Formula & Case & Theory & Remark & Bond dissociation energy at 0 K [eV] \\
\hline
gas-phase dissociation Si(GeH3)(NMe2)3 → Si(NMe2)3 + GeH3 & - & PBE0-D3(BJ)//ωB97X-D3(BJ) & not checked against measurements & 3.13 \\
the gas-phase dissociation Te(NHMe)(NEtMe) → Te(NEtMe) + NHMe & - & ωB97M-V//ωB97X-D3(BJ) & not checked against measurements & 1.97 \\
gas-phase dissociation Mo(allyl)2 → Mo(allyl) + allyl & - & CCSD(T)//ωB97X-D3(BJ) & not checked against measurements; a ground state's spin is unsure & 3.28 \\
reaction Cr(CO)$_5$(PH$_3$)(g) → Cr(CO)$_5$(g) + PH$_3$(g) & - & ωB97M-V//ωB97X-D3(BJ) & not checked against measurements & 1.39 \\
gas-phase dissociation Fe(iPr-amd)2 → Fe(iPr-amd) + iPr-amd & iPr-amd: N,N'-diisopropylacetamidinato & PBE0-D3(BJ)//ωB97X-D3(BJ) & not checked against measurements; a ground state's spin is unsure & 4.21 \\
gas-phase dissociation MnCp(C2Me2)(CO) → MnCp(C2Me2) + CO & C2Me2: 2-butyne & PBE0-D3(BJ)//ωB97X-D3(BJ) & not checked against measurements; a ground state's spin is unsure & 0.44 \\
gas-phase dissociation NbCl4(OSiMe3) → NbCl3(OSiMe3) + Cl & - & ωB97M-V//ωB97X-D3(BJ) & not checked against measurements & 3.07 \\
cleavage of the TiCl$_4$–pyridine dative bond in gas-phase TiCl$_4$(py), giving TiCl$_4$ + pyridine & py: pyridine & ωB97M-V//ωB97X-D3(BJ) & not checked against measurements & 0.65 \\
loss of the Me-amd ligand from gas-phase Pt(OH)(Me-amd) to give Pt(OH) & Me-amd: N,N'-dimethylacetamidinato & B2GP-PLYP-D3(BJ)//ωB97X-D3(BJ) & not checked against measurements & 4.14 \\
cleavage of the Mo(CO)4–pyridine dative bond in gas-phase Mo(CO)4(py), giving Mo(CO)4 + pyridine & py: pyridine & r2SCAN-D4//ωB97X-D3(BJ) & not checked against measurements & 1.49 \\
gas-phase dissociation Cu(acac)(NMe3) → Cu(NMe3) + acac & acac: acetylacetonato & r2SCAN-D4//ωB97X-D3(BJ) & not checked against measurements & 4.09 \\
the gas-phase dissociation La(allyl)3 → La(allyl)2 + allyl & - & PBE0-D3(BJ)//ωB97X-D3(BJ) & not checked against measurements & 2.86 \\
the gas-phase dissociation Pt(vtms)(CO)2 → Pt(CO)2 + SiMe3(vinyl) & vtms: vinyltrimethylsilane & B2GP-PLYP-D3(BJ)//ωB97X-D3(BJ) & not checked against measurements & 1.40 \\
gas-phase Mn(SiH3)(CO)4 fragmentation yielding Mn(CO)4 and SiH3 & - & ωB97M-V//ωB97X-D3(BJ) & not checked against measurements; a ground state's spin is unsure & 2.67 \\
the gas-phase dissociation SiCl3(iPr-amd) → SiCl3 + iPr-amd & iPr-amd: N,N'-diisopropylacetamidinato & B2GP-PLYP-D3(BJ)//ωB97X-D3(BJ) & not checked against measurements & 4.39 \\
mono-THF adduct Co(CO)$_2$(NO)(thf) dissociating in the gas phase to Co(CO)$_2$(NO) and free tetrahydrofuran & thf: tetrahydrofuran & B2GP-PLYP-D3(BJ)//ωB97X-D3(BJ) & not checked against measurements & 0.83 \\
gas-phase dissociation ScCp2(SiH3) → ScCp2 + SiH3 & - & r2SCAN-D4//ωB97X-D3(BJ) & not checked against measurements & 2.34 \\
gas-phase dissociation Ti(OMe)4(AsH3) → Ti(OMe)4 + AsH3 & - & ωB97M-V//ωB97X-D3(BJ) & not checked against measurements & 0.12 \\
gas-phase dissociation TeMePh → TeMe + Ph & - & r2SCAN-D4//ωB97X-D3(BJ) & not checked against measurements & 2.49 \\
gas-phase dissociation LaCl2(NEt2) → LaCl(NEt2) + Cl & - & ωB97M-V//ωB97X-D3(BJ) & not checked against measurements & 5.44 \\
gas-phase dissociation Hf(NMe2)3(O2CH) → Hf(NMe2)2(O2CH) + NMe2 & - & ωB97M-V//ωB97X-D3(BJ) & not checked against measurements & 4.22 \\
cleavage of the SbH(NiPr$_2$)–H bond in gas-phase SbH$_2$(NiPr$_2$) & - & ωB97M-V//ωB97X-D3(BJ) & not checked against measurements & 2.60 \\
gas-phase dissociation MgH(NEt2) → Mg(NEt2) + H & - & CCSD(T)//ωB97X-D3(BJ) & not checked against measurements & 3.03 \\
the gas-phase dissociation Cr(CO)4(PF3) → Cr(CO)4 + PF3 & - & ωB97M-V//ωB97X-D3(BJ) & not checked against measurements & 1.49 \\